First-principles data

hydrogen interstitial defect in amorphous In-Ga-Zn oxide of metal composition In:Ga:Zn = 2:3:1, S2 (174-atom structural model) by r2SCAN meta-GGA (remark: a learned potential made the glass; not checked against measurements) => site-averaged energy over all O sites above the lowest-energy form found, q = +1 1.34 eV, spread (standard deviation) of the site energies over all O sites, charge state +1 0.43 eV
hydrogen interstitial defect in amorphous In-Ga-Zn oxide of metal composition In:Ga:Zn = 1:1:2, S7 (162-atom structural model) by r2SCAN meta-GGA (remark: a learned potential made the glass; not checked against measurements) => site-averaged energy over all O sites above the lowest-energy form found, q = +1 0.85 eV, spread (standard deviation) of the site energies over all O sites, charge state +1 0.38 eV
O-site vacancy in an amorphous InGaZnO4 model cooled at 3 K/ps, S2 (168-atom structural model) by r2SCAN meta-GGA (remark: a learned potential made the glass; not checked against measurements) => E_mean over all locally relaxed O sites − E_min (lowest found), charge state +2 1.69 eV, standard deviation of the energy among all O sites at charge state +2 after local relaxation only 0.84 eV